Calculated properties

1. WPbSrO5 (C2/m, monoclinic): DFT-r2SCAN D_calc 6.76 g cm⁻³, formation energy with respect to competing phases 91 meV atom⁻¹, cohesive energy (E_coh) 5.74 eV atom⁻¹
2. Cu2RbBr3 (Cmcm, orthorhombic): DFT-r2SCAN D_calc 4.39 g cm⁻³, cohesive energy (E_coh) 3.00 eV atom⁻¹
3. RuBaP (P4/nmm, tetragonal): r2SCAN+rVV10 D_calc 5.54 g cm⁻³, formation energy with respect to competing phases -1 meV atom⁻¹, cohesive energy (E_coh) 5.13 eV atom⁻¹, DOS at the Fermi level 0.59 per eV per atom
4. La3TlN (Pm-3m): DFT-PBE D_calc 7.76 g cm⁻³, formation energy with respect to competing phases -122 meV atom⁻¹, cohesive energy (E_coh) 4.82 eV atom⁻¹, DOS at the Fermi level 0.52 per eV per atom
5. OsNbTa (I4mm, tetragonal): DFT-r2SCAN D_calc 15.44 g cm⁻³, cohesive energy (E_coh) 7.79 eV atom⁻¹, DOS at the Fermi level 0.63 per eV per atom
6. ZnNi2P (Pmn2_1, orthorhombic), no spin: DFT-r2SCAN D_calc 7.29 g cm⁻³, cohesive energy (E_coh) 3.90 eV atom⁻¹, DOS at the Fermi level 0.34 per eV per atom
7. RhThC (P4_2/mmc, tetragonal): DFT-r2SCAN D_calc 10.60 g cm⁻³, formation energy with respect to competing phases 123 meV atom⁻¹, cohesive energy (E_coh) 6.87 eV atom⁻¹, DOS at the Fermi level 0.37 per eV per atom
8. CuNi6MnH (F-43m, cubic): DFT-r2SCAN D_calc 8.74 g cm⁻³, cohesive energy (E_coh) 4.20 eV atom⁻¹, DOS at the Fermi level 0.792 per eV per atom
9. PbMgC2O6 (R-3, rhombohedral): DFT-r2SCAN D_calc 5.02 g cm⁻³, formation energy with respect to competing phases -2 meV atom⁻¹, cohesive energy (E_coh) 5.53 eV atom⁻¹
10. Ga4Ni2Co5Nb4 (I-42m, tetragonal): DFT-r2SCAN D_calc 8.66 g cm⁻³, formation energy with respect to competing phases 42 meV atom⁻¹, cohesive energy (E_coh) 4.99 eV atom⁻¹, DOS at the Fermi level 0.25 per eV per atom
11. LaRe2Si2 (I4/mmm): DFT-r2SCAN D_calc 10.30 g cm⁻³, formation energy with respect to competing phases 125 meV atom⁻¹, cohesive energy (E_coh) 6.13 eV atom⁻¹, DOS at the Fermi level 0.71 per eV per atom; vs experimental value: LaRe2Si2 (Imma): density 10.42 g/cm³ (single crystal, X-ray density, X-ray diffraction)
12. PtRb2H2 (I4/mmm, tetragonal): DFT-r2SCAN D_calc 5.26 g cm⁻³, formation energy with respect to competing phases 16 meV atom⁻¹, cohesive energy (E_coh) 2.73 eV atom⁻¹
13. Tl3LuV2O8 (P-3m1): r2SCAN+rVV10 D_calc 7.40 g cm⁻³, formation energy with respect to competing phases 14 meV atom⁻¹, cohesive energy (E_coh) 5.53 eV atom⁻¹
14. Rb2FeVF6 (I4/mmm): DFT-r2SCAN D_calc 4.50 g cm⁻³, formation energy with respect to competing phases 58 meV atom⁻¹, cohesive energy (E_coh) 4.50 eV atom⁻¹
15. InTaFe2 (Fm-3m, cubic): DFT-r2SCAN D_calc 11.27 g cm⁻³, formation energy with respect to competing phases 99 meV atom⁻¹, cohesive energy (E_coh) 4.88 eV atom⁻¹, DOS at the Fermi level 0.36 per eV per atom
16. Hf2CsSe6 (Immm, orthorhombic): DFT-HSE06 D_calc 6.70 g cm⁻³
17. NpBiBa2O6 (C2/m, monoclinic): DFT-r2SCAN D_calc 7.96 g cm⁻³, formation energy with respect to competing phases 28 meV atom⁻¹, cohesive energy (E_coh) 5.57 eV atom⁻¹
18. Mo3B (Cmcm, orthorhombic): DFT-r2SCAN D_calc 9.53 g cm⁻³, formation energy with respect to competing phases 19 meV atom⁻¹, cohesive energy (E_coh) 6.01 eV atom⁻¹, DOS at the Fermi level 0.47 per eV per atom
19. SrEuH2F6 (P4mm, tetragonal): DFT-r2SCAN D_calc 4.30 g cm⁻³, formation energy with respect to competing phases 84 meV atom⁻¹, cohesive energy (E_coh) 4.57 eV atom⁻¹
20. FeAl2S4 (P-3m1): r2SCAN+rVV10 D_calc 2.84 g cm⁻³, formation energy with respect to competing phases 49 meV atom⁻¹, cohesive energy (E_coh) 4.54 eV atom⁻¹
21. BiCdLi (F-43m, cubic): r2SCAN+rVV10 D_calc 6.89 g cm⁻³, formation energy with respect to competing phases -38 meV atom⁻¹, cohesive energy (E_coh) 2.15 eV atom⁻¹, DOS at the Fermi level 0.00 per eV per atom
22. Ca2SrH4Te (P3m1, trigonal): DFT-r2SCAN D_calc 3.19 g cm⁻³, formation energy with respect to competing phases 210 meV atom⁻¹, cohesive energy (E_coh) 3.00 eV atom⁻¹
23. CuNdSi (P6_3/mmc, hexagonal): DFT-PBE D_calc 6.39 g cm⁻³, formation energy with respect to competing phases -65 meV atom⁻¹, DOS at the Fermi level 0.51 per eV per atom
24. NiNa2O2 (Cmc2_1, orthorhombic): DFT-PBE D_calc 3.72 g cm⁻³, formation energy with respect to competing phases -16 meV atom⁻¹, cohesive energy (E_coh) 3.82 eV atom⁻¹